First-principles data

compound; symmetry; system; method; result
Au₅CuBi; P4/mmm; Ag-for-Cu substitution (Ag(Cu)), 1 in 4; rMS-RPBEl; density of states N(E) averaged over approximately E_F ± 0.4 eV 0.358 states/eV per atom
Co₃Ga₂Al₂ (0001); R-3m; 19.2 Å film; PBEsol+DMFT; "largest paramagnetic-state d-shell local moment at long times 0.217 Bohr magnetons; maximum short-time (τ = 0) d-shell moment 1.349 Bohr magnetons; mass enhancement m*/m 1.342"
Ga₅AlP₂As₄; Pmm2; neutral P vacancy (V(P)) (site 1 of 2), 24-atom cell; r2SCAN; "calculated widest band gap in the vicinity of the Fermi level 0.264 eV; calculated energy gap between occupied and unoccupied states 0.000 eV"
Cs2NiCl5; I4mm; (100) surface, 18.0 Å film; HISS; valence band maximum below the vacuum level 7.96 eV
RuO₂; P4₂/mnm; -; vdW-DF3-opt1; density of states N(E) averaged over approximately E_F ± 0.4 eV 0.698 states/eV per atom
MgBe₂N₂ (10-11); P-3m1; 13.6 Å film; r2SCAN; EA 0.94 eV
LaRhNiSi₂; P4/nmm; -; r2SCAN; density of states N(E) averaged over approximately E_F ± 0.2 eV 0.352 states/eV per atom
CuIn₃ (010); P2₁/m; 15.8 Å film; r2SCAN; workfunction 4.17 eV
Nb3ReSe8; Cm; -; rev-vdW-DF2; formation energy -0.78 eV per atom
Hf₃Ti₂Ge₃; P6₃/mcm; -; r²SCAN+D3(BJ); density of states N(E) averaged over approximately E_F ± 0.4 eV 0.503 states/eV per atom
Mo₂SnS₆; P3m1; -; HISS; "calculated widest band gap in the vicinity of the Fermi level 0.669 eV; calculated energy gap between occupied and unoccupied states 0.669 eV"
ordered PbS₀.₄Se₀.₆; C2/m; neutral Pb vacancy (V(Pb)) (next to 3 S and 3 Se), 30-atom cell; HSE06; "calculated widest band gap in the vicinity of the Fermi level 1.002 eV; calculated energy gap between occupied and unoccupied states 0.000 eV"